First-principles data

With DD-r2SCAN, we obtain for a Fe substitutional on Hf (FeHf) in monoclinic hafnium(IV) oxide (space group No. 14) (total spin moment of 5 μB in the +1 charge state and 4 μB in the 0 charge state) (remark: the spin is unsure; a lower electronic state was found; such values missed their lab check) an effective phonon energy at charge +1, +1/0 configuration coordinate of 27 meV, a relaxation energy in charge state 0, from the equilibrium geometry of charge state +1 of 1.37 eV, a SHR in charge state 0, from the geometry of charge state +1 of 41, an effective phonon energy at charge 0, +1/0 configuration coordinate of 29 meV and a photoluminescence linewidth at 0 K for recombination of a conduction-band electron with the defect in charge state +1 of 0.54 eV.